Calculated properties

* ScPdAuAg (I-4m2), neutral H interstitial, 32-atom cell, from the pure elements: optB88-vdW (remark: doubtful: it includes the strain energy of another functional's geometry) formation energy E_f 0.26 eV